r2SCAN gives Ti at the Σ11 (113)[1-10] symmetric tilt grain boundary of fcc Al (Al substitutional site, 1.3 Å off the boundary plane, 1 solute/0.93 nm²) (remark: this method missed its lab check; may depend on the cell's size) an energy of the segregated solute minus that of the solute on a substitutional site in bulk Al of 0.23 eV.